Simulation summary

Q: What does HSE06 give for ordered In0.8Al0.2As(010) (Cm, #8) (8.6 Å thick)?
A: The electron affinity is 3.8 eV.

Q: What does rev-vdW-DF2 give for Sn2Ge4Se3Te3(010) (Cm, #8) (6.3 Å thick)?
A: The electron affinity is 4.4 eV.

Task: estimate the PBE0@PBE result for the (100) surface of Ge4S3Se5 (C2) (15.3 Å film).
Answer: electron affinity 3.8 eV

Task: estimate the PBEsol result for alpha-LiGaO2(11-20) (R-3m, #166) (5.8 Å thick).
Answer: electron affinity 3.5 eV

Q: What does r2SCAN+D3(BJ) give for a sheet of ordered AlTe0.5Se0.5 (R3m, #160) (4-layer) (remark: doubtful)?
A: The electron affinity is 4.2 eV.

Task: estimate the PBEsol result for the (001) surface of α-Sn (Fd-3m) (16.4 Å film, hydrogen-capped).
Answer: electron affinity 4.5 eV

Task: estimate the AM05 result for polar orthorhombic HfO2(100) (Pca21, #29) (5.2 Å thick).
Answer: electron affinity 3.1 eV
As measured, HfO2 (phase not stated) has an electron affinity of 2.5 eV.

Task: estimate the PBE result for a (110) film of KCl (~11 Å thick, outermost K replaced by Na).
Answer: electron affinity 2.4 eV